Crystal; Space group; Theory; Result
K2MgMo2O8·2H2O; P-1; r²SCAN; "phonon cut-off frequency ν_max 3479 cm-1; highest zone-centre LO frequency 3479 cm-1; average phonon frequency 638 cm-1; Debye characteristic temperature from the first moment of the phonon spectrum 1223 K; largest gap in the vibrational density of states (VDOS) 1632 cm-1; zero-point vibrational energy 118.6 meV per atom"
Ca5 O13 V3; P6₃/m; r²SCAN; "phonon cut-off frequency ν_max 950 cm-1; average phonon frequency 363 cm-1; Debye characteristic temperature from the first moment of the phonon spectrum 697 K; largest gap in the vibrational density of states (VDOS) 326 cm-1; zero-point vibrational energy 67.6 meV per atom; constant-volume specific heat capacity at 298 K 0.711 J g⁻¹ K⁻¹"
Er₂MgSe₄ spinel; -; r2SCAN+rVV10; "phonon cut-off frequency ν_max 291 cm-1; highest zone-centre LO frequency 291 cm-1; average phonon frequency 143 cm-1; Debye characteristic temperature from the first moment of the phonon spectrum 275 K; largest gap in the vibrational density of states (VDOS) 32 cm-1; zero-point vibrational energy 26.6 meV per atom"
Gd1 O1 P1 Zn1; R3̄m; r²SCAN; "phonon cut-off frequency ν_max 548 cm-1; highest zone-centre LO frequency 536 cm-1; average phonon frequency 233 cm-1; Debye characteristic temperature from the first moment of the phonon spectrum 447 K; largest gap in the vibrational density of states (VDOS) 33 cm-1; zero-point vibrational energy 43.4 meV per atom"